Computed values

Task: estimate the mBEEF result for a (010)-oriented surface of AgScTe<sub>2</sub>O<sub>8</sub> in Cmmm, orthorhombic (10.7-Å-thick slab).
Answer: E<sub>vac</sub> − E<sub>VBM</sub> 6.06 eV

Task: estimate the PBEsol result for nickel incorporated on the platinum sublattice in Al<sub>8</sub>Pt in I4/mmm, tetragonal (substitution level 1/8).
Answer: substitution energy 1.10 eV

Task: estimate the HSE06 result for a (101)-oriented surface of Ga<sub>6</sub>Sr in P4/nbm, tetragonal (9.5-Å-thick slab) (remark: doubtful: the cells may differ in a second way, such as a distortion that only some of them made, so their differences needn't come from the stated change).
Answer: E<sub>vac</sub> − E<sub>F</sub> 3.81 eV

Task: estimate the PBEsol result for a neutral vacant silicon site (site 6 of 6) in Sn<sub>2</sub>Si<sub>6</sub>C<sub>5</sub>Ge<sub>3</sub> in Pm, monoclinic (simulation box of 32 atoms).
Answer: mean density of states in a window of roughly ±0.4 eV centred on E<sub>F</sub> 0.155 states/eV per atom

Task: estimate the r2SCAN result for chromium incorporated on the tungsten sublattice in a sheet of ordered W<sub>0.5</sub>Mo<sub>0.5</sub>Te<sub>2</sub> (substitution level 1/6).
Answer: substitution energy 0.42 eV

Q: What does PBEsol give for neutral interstitial nitrogen in ZnBa<sub>2</sub>NAs in P2<sub>1</sub>/m, monoclinic (simulation box of 30 atoms)?
A: The total spin moment per cell is 1 μB and the maximum site-projected spin moment is 0.178 μB.

Q: What does HISS give for Ru<sub>2</sub>ZrGe<sub>2</sub> in I4/mmm, tetragonal?
A: The bulk modulus B is 201 GPa.

Task: estimate the r2SCAN result for Cu<sub>14</sub>Au<sub>19</sub>Pt<sub>2</sub> in P1, triclinic (closely spaced dopants).
Answer: mean density of states in a window of roughly ±0.4 eV centred on E<sub>F</sub> 0.296 states/eV per atom and energy of the pair relative to the two isolated defects 0.002 eV